Simulation summary

crystal; space group; system; theory; remark; result
3C-SiC; F-43m; Pt on Si's site, 3C polytype, charge 0, spin 1, about Cs symmetry, nucleus: Si with 4 C at 1.84 to 1.88 Å, 3.13 Å from the atom with the most spin; HSE; "the ground state is unsure; the isotropic part lacks core polarization"; "²⁹Si isotropic hyperfine coupling constant 3.98 MHz; ²⁹Si anisotropic hyperfine parameter b (with A∥ = a + 2b) 0.26 MHz"
the reaction N2H4* → NH2NH* + H* on Rh(211) precovered with 1.7 (MeCp) per nm²; -; 1.78 nm² cell; RPBE//rev-vdW-DF2; "not checked against measurements; the layer has a lower arrangement that the search missed"; Δ_rE for separately adsorbed species -0.43 eV
amorphous multicomponent oxide with In, Ga and Zn cations in a mole ratio of 1:4:1; -; O atom (bonded to 1 In and 2 Ga at 1.79 to 2.11 Å), defect-free, quenched sample 3; HSE06 on r2SCAN geometries; "such values missed their lab check; a learned potential made the glass"; nuclear quadrupole coupling constant C_Q of ¹⁷O 4.43 MHz
adsorbate-free Co(0001); -; "surface Co atom (bonded to 9 Co, and to B and Cl of the adsorbate; 0.1 Å above the adsorbate-free surface's top heavy atom; one of 3 alike) beside intact adsorbed BCl3, coverage 1.19 per nm²"; RPBE ΔSCF on r2SCAN+rVV10 geometries; "its lab check passed, but had no case like this; at best metastable, as a reacted form is lower; about the mean of a spin-split line"; Co 2p3/2 binding energy shift relative to the substrate peak -0.11 eV
As dangling bond (backed by two Ga and one As) with added OH near the interface of Al2O3 on As-terminated GaAs(001); -; 1.2 Å into the GaAs from interface 2, the lower As-terminated (001) face of GaAs against Al2O3; HISS; "one site in one model; a metastable level in HSE06; a lower structure may be missing; the passivant also bonds to other atoms; a nearby site is lower; a lower state of another sort isn't counted; the same calculation in HSE06 missed its lab check"; (0/-1) charge transition level above the VBM of GaAs 1.47 eV
diamond(111), with one H on each top C atom, after replacing 9.1 H per nm² by F; -; removal of one surface atom as CF(g), 0.88 nm² cell; RPBE//r2SCAN+rVV10; "not checked against measurements; an upper bound"; lowest removal energy found among the sites, with any ligands supplied by the surface 8.52 eV
monoclinic HfO2; P21/c; Y on Hf's site next to interstitial H, charge -1, spin 1/2, about C1 symmetry; DD-PBE0 on HSE06 geometries; this charge is never the stable one; "total spin-up minus spin-down population of the H atoms 0.01 electrons; total spin-up minus spin-down population of the Hf atoms 0.63 electrons; total spin-up minus spin-down population of the O atoms 0.35 electrons; total spin-up minus spin-down population of the Y atoms 0.00 electrons"
gaseous MnCp(CO)2(NCMe)⁻; -; doublet, in loosely held pieces, anion of: (acetonitrile)dicarbonyl(cyclopentadienyl)manganese; ωB97X-D3(BJ); -; zero-point vibrational energy 3.998 eV
isolated silicon adatom on an unsupported phosphorene monolayer; -; -; rev-vdW-DF2; -; preferred charge state when the Fermi level lies at the middle of the band gap 0.00 e
GaAs; -; interstitial hydrogen atom paired with boron incorporated on the gallium sublattice, charge 0, spin 1/2, about C3v symmetry, nucleus: As with 1 H at 2.02 Å and 3 Ga at 2.42 to 2.43 Å, with the most spin; r2SCAN on HSE06 geometries; -; "C_Q(⁷⁵As) 90.9 MHz; site spin magnetisation (Voronoi-cell integration) 0.512 electrons"
Si dangling bond (backed by two Si and one Ge) with N in place of the Si near the interface of HfO2/SiO2 on Si0.5Ge0.5(001) strained to Si; -; 0.6 Å into the Si0.5Ge0.5 from interface 1, the upper (001) face of Si0.5Ge0.5 against SiO2; HSE; one site in one model; "net magnetic moment (spin only) in charge state 0 0.00 μ_B; d(N–Si), shortest bond of the N atom, q = 0 1.807 Å; intrinsic atomic orbital charge, N atom, q = 0 -0.94 e"
one helium atom introduced into the amorphous Ti35Al15N50 structure; -; in one cell, at the highest saddle of the easiest endless path, with nearby atoms Ti 1.81, Ti 1.93, N 2.02, N 2.08 Å away, without zero-point energy; PBEsol on rescaled r2SCAN geometries; "not checked against measurements; for H in metallic glasses such barriers are mostly above the measured ones; a learned potential made the glass"; "activation energy of permeability per atom relative to He gas 2.77 eV; E_a,diff 1.89 eV"
amorphous GaZnO_x (Ga/Zn = 1/1); -; "O atom (bonded to 2 Ga and 2 Zn; 2.77 Å from the defect) at an O vacancy holding one H (charge +1; as H on metal; the missing O was bonded to 1 Ga and 3 Zn; nearest metals Zn at 2.0 Å, Zn at 2.0 Å, Ga at 2.1 Å, Zn at 2.1 Å and Ga at 3.2 Å)"; LAK on r2SCAN geometries; "such values missed their lab check; a learned potential made the glass"; nuclear quadrupole coupling constant C_Q of ¹⁷O 1.96 MHz
Al(CH3)2 adsorbed on Al-terminated θ-CuAl2(001) precovered with 1.1 iPr-amd per nm²; -; 1.83 nm² cell, iPr-amd: N,N'-diisopropylacetamidinate; rev-vdW-DF2; this method missed its lab check on clean surfaces; formation energy referenced to solid Al and gas-phase CH4 and H2 0.77 eV
CuCl2(001); -; reaction Cu* + 2 Cl* + 2 H2O(g) → Cu vacancy + Cu(OH)2(g) + 2 HCl(g) at a top Cu atom (originally bonded to 4 Cl), 1.67 nm² cell; HSE06-D3(BJ)//r2SCAN+rVV10; "r2SCAN+rVV10 missed its lab check on which materials etch; a lower magnetic state may exist; a structure isn't fully relaxed; its electronic state is in doubt"; ΔE_overall per atom removed 5.41 eV
first intermediate in the aqueous cleavage of the Si-N bond of SiCl(OH)2-NHSiH3 (a cluster model of nitride with leftover Cl) by OH⁻ with N(CH3)4⁺; -; "3 further explicit waters, etchant at 1 mol/L, its parts already together, associative path; at this point: adduct"; ωB97M-V/SMD//B3LYP-D4; -; "Wiberg bond index of the Si–N bond to the leaving group 0.77; IAO charge on the central Si atom 1.76 e; intrinsic atomic orbital (IAO) charge of the departing nitrogen -1.18 e"
amorphous InGaO_x (In/Ga = 2/1); -; "In atom (neighbours O at 1.99, 2.03, 2.07 and 2.22 Å; nearest metal Ga at 3.00 Å; 2.51 Å from the defect) at an O vacancy (charge +2; the missing O was bonded to 3 In; nearest metals In at 2.2 Å, In at 2.3 Å, In at 2.5 Å, In at 3.4 Å and In at 3.4 Å)"; r2SCAN ΔSCF; "not checked against measurements; a learned potential made the glass; without the cell's charged background, about 0.2 eV higher per unit of positive charge"; In 3d core-level shift (CLS) from the mean In binding energy in the pristine film 0.72 eV
gaseous Te(OiPr)2; -; name: diisopropoxotellurium; ωB97M-V without VV10//ωB97X-D3(BJ); -; net dipole moment 0.03 D
alpha-Al2O3; R-3c; Ga on Al's site next to Hf on Al's site, charge 0, spin 1/2, about C3 symmetry, nucleus: Al with 6 O at 1.84 to 1.99 Å, 3.37 Å from the atom with the most spin, mean of 3 alike; HSE; "this charge is never the stable one; the isotropic part lacks core polarization"; "isotropic ²⁷Al HFCC 4.11 MHz; ²⁷Al anisotropic hyperfine constant b (A∥ = a + 2b) 0.45 MHz"
exchange reaction CuI(g) + AlH(CH3)2(g) → CuH(g) + Al(CH3)2I(g); -; -; CCSD(T)//ωB97X-D3(BJ); not checked against measurements; enthalpy change of the reaction at 298 K -0.6 kJ/mol
reaction Ru(cymene)(chd)* → Ru(chd)* + cymene* on Ru(10-15) precovered with 5.9 NH per nm²; -; 1.69 nm² cell, chd: 1,3-cyclohexadiene, cymene: p-cymene; rev-vdW-DF2; "this method missed its lab check on clean surfaces' barriers; the barrier may be far too high, as the path may not begin at the reactant's lowest pose; the layer rearranges into a higher form than its reference, and a lower one may exist; the search may have missed a lower arrangement of the layer"; E_a,app (from the gas-phase reactant) -1.20 eV
bond cleavage in CH3OH* yielding CH2OH* and H* on the (211) facet of Ir after preadsorption of 1.6 C5H4Et per nm²; -; 1.82 nm² cell; harmonic transition-state theory on rev-vdW-DF2; "this method missed its lab check on clean surfaces' barriers; the barrier may be too high, as the path starts above the reactants' lowest state; any barrier to entering the layer is left out"; common logarithm of the reaction probability per surface collision from the gas phase at 300 °C, layer blocking not included -0.7
reconstructed OH-terminated amorphous SiO2 surface with 2.8 HF/nm² added; -; recoil ejection of SiF2 from the surface, kick along the outward normal to the group SiF2 as a whole, which has 2 Si-O bonds to the surface and whose Si lies 3.09 Å below the highest atom, 1.45 nm² cell at 0 K; r²SCAN; "not checked against measurements; a learned potential made the glass"; energy cost of removing a neutral SiF2 group with both fragment and surface held rigid 10.39 eV
zinc-blende BN; -; iron incorporated on the boron sublattice, charge -2, 3 unpaired electrons; r²SCAN; -; "Fe–N distance to the 4 nearest N neighbors 1.84 Å; Fe–N bond-stretching force constant (4 nearest N neighbours) 18.3 eV/Å²"
Ru2Al3; I4/mmm; free-standing 0.66 nm thick (101) film, 11 atomic layers, both faces Al-terminated and cut 0.58 Å above the next Al layer; r²SCAN; this method missed its lab check on elements' work functions; Φ 3.93 eV
zinc blende AlN with Mg on 12.5% of the cation sites and Ge on 12.5% of the cation sites; -; stress-free, one quasi-random Al36Mg6Ge6N48 cell; DFT-LDA; not checked against measurements; relative energy (wurtzite phase = 0) 10.0 meV per formula unit
amorphous In-Ga-Zn oxide (In:Ga:Zn = 3:2:1); -; In atom (bonded to 6 O at 2.04 to 2.39 Å), defect-free, quenched sample 5; HSE06 on r2SCAN geometries; "such values missed their lab check, which had only other elements; a learned potential made the glass"; indium-115 quadrupolar coupling C_Q -285 MHz
the reaction Si3H8* → SiH3SiHSiH3* + H* on Si-terminated TaSi2(10-12) precovered with 7.9 CH3 per nm²; -; 1.53 nm² cell; RPBE//rev-vdW-DF2; "the surface itself rearranges; the layer rearranges into a lower form than its reference; an adsorbed state may be short-lived; it may split as it lands; the layer has a lower arrangement that the search missed; the saddle has no imaginary mode on a rigid slab; counts from the reactant's rearranged layer; the top may be too high, as its layer is in a higher form than the reactant's; the saddle is mainly another motion than the bond's breaking; further bonds break past the saddle; the reactant is unbound in this method, so this means little"; barrier height from the adsorbed reactant to the transition state 3.01 eV
OH⁻-induced splitting of SiF3-OSi(OH)3 (SiO2 model cluster) at its Si–O bond under aqueous conditions; -; 1 further explicit water, etchant at 1 mol/L, associative path; LC-ωPBE-D3(BJ)/SMD//B3LYP-D4; "this method missed its lab check; with so few waters the separated reactants lie too high, so the etchant seems too reactive"; relative free energy of the product complex (PC) at 25 °C, with the sum of the isolated reactants set to zero -106.1 kJ/mol
GaN; -; interstitial hydrogen atom paired with tin incorporated on the gallium sublattice, net spin 0 μB at charge +2 and 1 μB at charge +1, in a metastable form at charge +2; HISS + one-dimensional multiphonon theory with HSE06 coupling; "one charge is never the lowest (negative U); the pair isn't bound at some charges; one vibration describes it poorly; such values missed their lab check badly, and real capture can be far faster"; hole capture cross-section σ_p at 300 K via direct multiphonon emission, defect charge q = +1 before capture 1e-24 cm²
IrSi; Pnma; cleavage on the (010) plane, MnP-type structure, axes b < a < c, cut between atomic planes 1.63 Å apart, with Ir and Si outermost on both sides; r²SCAN; "not checked against measurements; r2SCAN probably overstates the clean faces' magnetism"; "ideal work of separation to form two surfaces relaxed with (1×1) periodicity 4.13 J/m^2; unrelaxed cleavage energy (total for both faces) 4.67 J/m^2; critical cleavage stress σ_c for rigid separation 29.9 GPa; displacement jump at peak traction 0.7 Å; unrelaxed cleavage energy per broken bond 1.01 eV"
clean, distorted cubic TaN(100) surface; -; "surface Ta atom (bonded to 5 N, and to Ge of the adsorbate; 0.6 Å below the adsorbate-free surface's top heavy atom) beside reacted GeCl4 (split into Cl2Ge (on Ta) and 2 × Cl (on Ta)), coverage 0.65 per nm²"; PBEsol ΔSCF on r2SCAN+rVV10 geometries; "its lab check passed, but had no case like this; the thin slab distorts; the surface is metastable, as it has a lower form; the slab is probably too thin, so it may be 0.4 eV off; other products may be lower"; Ta 4f7/2 binding energy shift relative to the substrate peak -0.59 eV